DFT results

| Compound | Symmetry | Method | Longitudinal wave velocity of the polycrystalline aggregate [km/s] | S-wave velocity of the polycrystalline material [km/s] | Elastic-constant Debye temperature TD [K] |
|---|---|---|---|---|---|
| Pd7Cu | #225 | EAM (force field) | 4.693 | 2.089 | 288.3 |